Simulation summary

SiH2(NHtBu)2 adsorbed on hydroxylated monoclinic HfO2(-111), with 2.3 terminal OH and 2.3 bridging OH per nm², molecular adsorption, coverage 0.76 nm⁻² by RPBE-D3//r2SCAN+rVV10 (remark: not checked against measurements) => adsorption energy (negative if bound) -1.25 eV
monoclinic (P21/c) Hf$_{0.5}$Zr$_{0.5}$O$_2$ where Y and Ce occupy 6.25% and 3.12% of the cation sites and compensating vacancies occupy 1.56% of the O sites, 0 GPa, Zr$_{15}$Hf$_{14}$Y$_2$CeO$_{63}$ quasirandom supercell, single configuration by LDA (remark: not checked against measurements) => mean optical permittivity 5.13
amorphous Al$_2$O$_3$ with 7.2 OH per square nanometre, following O-H* + MoOCl$_4$ → O-MoOCl$_3$* + HCl, reaction MoOCl3* + H2 → MoHCl3(OH)*, lateral cell area 1.11 nm², under 10 Pa of gas by transition-state theory on HSE06-D3(BJ)//r2SCAN+rVV10 (remark: not checked against measurements; one patch of a glass that a learned potential made; the slab has a lower form; with estimated vibrations) => log10 of the rate constant of the reaction from the adsorbed state in s⁻¹ (250 °C) -7.8
gas-phase bond fission of AsH$_2$Br yielding AsHBr + H by B2GP-PLYP-D3(BJ)//ωB97X-D3(BJ) (remark: not checked against measurements) => bond dissociation energy at 0 K 2.84 eV
Ge-Ge cleavage by F⁻(aq) in SiGe modeled as the Ge(GeH$_3$)(SiH$_3$)(OH)-GeH$_3$ cluster, adduct-free direct pathway, 1 M etchant, 3 added explicit waters by LC-ωPBE-D3(BJ)/SMD//B3LYP-D4 (remark: this method missed its lab check) => Gibbs energy of the reactant complex relative to the separated reactants (25 °C) 29.1 kJ/mol, Gibbs energy of the intermediate relative to the separated reactants (with the bond broken and a new group on the center, 25 °C) 134.8 kJ/mol, Gibbs energy of the second transition state relative to the separated reactants (H transfer, 25 °C) 146.0 kJ/mol, Gibbs energy of the product complex relative to the separated reactants (25 °C) 56.9 kJ/mol
HfO$_2$ (polar orthorhombic, No. 29) doped with Y and Ta on 3.12% and 3.12% of the cation sites respectively, 0 GPa, Hf$_{30}$YTaO$_{64}$ quasirandom supercell, single configuration by LDA => mean static permittivity (at fixed strain) 21.4, static permittivity along the long axis a (at fixed strain) 19.3, static permittivity along b (at fixed strain) 23.7, static permittivity along the polar axis c (at fixed strain) 21.2
CH$_3$CH$_2$CH* → CH$_3$CH$_2$C* + H* on the Al-terminated Al$_3$Ti(110) surface by r2SCAN+rVV10//rev-vdW-DF2 (remark: the same calculation in rev-vdW-DF2 missed its lab check) => activation barrier from the adsorbed reactant 0.54 eV
the Si adatom on Pd/Si-terminated Fe2P-type Pd2Si(11-21), top atoms shifted to the lowest form found in the cut's own cell by PBEsol + transition-state theory with r2SCAN vibrations (remark: the same calculation in r2SCAN missed its lab check on pure metals' adatoms; the vibrations may not be converged with the k-points; the crystal distorts easily, so it may depend on the cell; may be far off, as the crystal is nearly unstable; the path runs obliquely to this direction) => log10 of the defect's own diffusion coefficient in cm²/s at 300 °C (across [11-2]) -7.7, log10 of the surface mass-transport diffusivity δD in cm³/s at 100 °C (across [11-2], stoichiometric crystal) -31.1, log10 of the surface mass-transport diffusivity δD in cm³/s at 300 °C (across [11-2], stoichiometric crystal) -23.7, log10 of the surface mass-transport diffusivity δD in cm³/s at 400 °C (across [11-2], stoichiometric crystal) -21.7
reaction Mo((CH3)3CN)2(CH3)Cl* → Mo((CH3)3CN)2Cl* + CH3* on Mo(110) by harmonic transition-state theory on RPBE//rev-vdW-DF2 (remark: a ligand is bound by another atom than usual; further bonds break past the saddle) => log10 of the forward rate constant in s⁻¹ (200 °C) 11.1, log10 of the forward rate constant in s⁻¹ (300 °C) 11.4, log10 of the forward rate constant in s⁻¹ (400 °C) 11.7
amorphous In-Ga-Zn oxide (In:Ga:Zn = 2:1:1), Zn atom (bonded to 4 O; 3.91 Å from the defect) at an O vacancy (charge +2; the missing O was bonded to 3 In and 1 Zn; nearest metals In at 2.2 Å, In at 2.6 Å, Zn at 2.7 Å, In at 2.7 Å and In at 3.3 Å) by HSE06 on r2SCAN geometries (remark: such values missed their lab check; a learned potential made the glass; includes a lasting rearrangement of the glass) => quadrupole coupling C_Q of ⁶⁷Zn 25.2 MHz
nickel disilicide [Fm$\bar{3}$m], random substitution of nickel by silicon, mean over directions with stationary atoms, defect-to-lattice-site ratio 12.1:100, or 36% of the nickel positions by PBEsol + Kubo-Greenwood (remark: not checked against measurements; the lattice partly rebuilt itself on relaxing; a cell changed shape, which a film might not allow) => residual resistivity 109 μΩ cm, residual resistivity per defect concentration 9.0 μΩ cm per % of sites
α-cristobalite SiO$_2$(101) surface with 4.9 single silanol groups per nm², C atom (in CH2O; bonded to 2 H and O, and to O of the surface) of reacted HCHO (turned into CH3O2 (with OH from the slab, on Si)), coverage = 0.61/nm2 by PBEsol ΔSCF on r2SCAN+rVV10 geometries (remark: not checked against measurements; other products may be lower) => core-level C 1s binding-energy shift (relative to C bonded to 2 H and O in gaseous HCHO) -0.75 eV
RuCl2(CO)4 → RuCl2(CO)3 + CO (gas phase) by B2GP-PLYP-D3(BJ)//ωB97X-D3(BJ) (remark: not checked against measurements) => bond dissociation energy at 0 K 1.21 eV
AgLi [I4$_1$/amd], r2SCAN-relaxed structure by LAK (remark: the lattice has imaginary phonons at 295 K in one or more functionals) => mean Fermi velocity 10.5 ×10⁵ m/s
β-Si$_3$N$_4$(0001) with mixed OH/NH termination (6.0 and 6.0 groups per nm², respectively), reaction O-H* + HfCp(OMe)3 → O-Hf(C5H5)(OMe)2* + MeOH (HfCp(OMe)3 = (cyclopentadienyl)trimethoxohafnium), 1.50 nm² supercell by ωB97M-V//r2SCAN+rVV10 (remark: not checked against measurements; the slab has a lower form) => reaction energy (from the separated reactants to the adsorbed products) -1.80 eV, reaction energy (from the separated reactants to the separated products) -1.07 eV, desorption energy of the gaseous product 0.73 eV
AlF$_3$_ads on tungsten (110) by optB88-vdW//rev-vdW-DF2 (remark: the same calculation in rev-vdW-DF2 missed its lab check) => adsorption energy (negative if bound) -2.00 eV, formation energy (against Al(s), HF(g) and H2(g)) -6.07 eV
Zr [P63/mmc], I1 stacking fault on (0001) by r2SCAN (remark: not checked against measurements) => fault energy 175 mJ/m², fault energy before relaxation 177 mJ/m²
bare Co(0001) slab, surface Co atom (bonded to 9 Co, and to O and C of the adsorbate; 0.1 Å above the adsorbate-free surface's top heavy atom; one of 2 alike) beside the adsorbed product of the step Ru(dmbd)(CO)3 → Ru(dmbd)(CO)2* + CO* (dmbd = 2,3-dimethylbutadiene), coverage = 1.19/nm2 by PBEsol ΔSCF on r2SCAN+rVV10 geometries (remark: its lab check passed, but had no case like this; its calibration, in a metal, may not carry over; the product may have lower forms; about the mean of a spin-split line) => core-level Co 2p3/2 binding energy (from the Fermi level, calibrated to one measured line) 778.26 eV
surface reaction SiI(ads) → I(ads) + Si(ads) on Si-terminated t-MoSi$_2$(112), t = tetragonal by harmonic transition-state theory on rev-vdW-DF2 (remark: this method missed its lab check on barriers) => log10 of the backward rate constant in s⁻¹ (300 °C, per site at unit coverages) 6.4
(OH + H)/Si(100)-(2×1) (one pair per dimer, all OH on one side of the row), surface Si atom (bonded to H and 2 Si, and to C of the adsorbate; 1.4 Å below the adsorbate-free surface's top heavy atom) beside reacted MeCHO (inserted into a surface Si-Si bond), coverage = 0.85/nm2 by HSE06 ΔSCF on r2SCAN+rVV10 geometries (remark: other products may be lower) => core-level Si 2p3/2 binding energy (from the vacuum level of the adsorbate-free surface, calibrated to one measured line) 104.04 eV, core-level Si 2p3/2 binding-energy shift (relative to the substrate's own line) 0.36 eV
surface reaction CuH* + H* = Cu* + H$_2$* on the (111) facet of Cu by r2SCAN+rVV10//rev-vdW-DF2 (remark: the same calculation in rev-vdW-DF2 missed its lab check) => activation barrier from the separately adsorbed reactants 0.86 eV
perovskite phase of SrTiO$_3$, (110) film clamped to the lattice of SrNbO3, space group Cc, pseudocubic axes a ≤ b, single domain at 0 K and fixed strain by PBEsol (remark: the same calculation in r2SCAN+rVV10 missed its lab check; the cell is polar, so this may be a frozen ferroelectric's response; omits the quantum motion that keeps real SrTiO3 non-polar) => lowest principal static permittivity 44.1, middle principal static permittivity 72.7, highest principal static permittivity 104
RhF6 adsorbed on Rh(111) by RPBE//rev-vdW-DF2 (remark: the same calculation in rev-vdW-DF2 missed its lab check on binding energies) => harmonic free energy of adsorption at 10 Pa (200 °C) -1.86 eV, harmonic free energy of adsorption at 10 Pa (300 °C) -1.62 eV, harmonic free energy of adsorption at 10 Pa (400 °C) -1.39 eV
Ca-Si co-doped wurtzite AlN with 8.33% Ca and 8.33% Si on the cation sites, (0001) film biaxially strained by -2%, one Al$_{40}$Ca$_4$Si$_4$N$_{48}$ SQS, P reversal in 48 f.u., lowest path found, path unconstrained by LDA (remark: not checked against measurements) => switching barrier 85.7 meV per formula unit